Computed values

[DFT-PBE] MgSiO3 (Pnma), (001) surface, 7.2 Å film: surface energy per unit area = 1.3 J m-2
[optB88-vdW] niobium indium carbide MAX phase (P6₃/mmc), substitutional cadmium on the indium site (Cd_In), x_Cd = 12.5%: near-Fermi-level density of states (DOS, window half-width ≈ 0.4 eV) = 0.441 states/eV per atom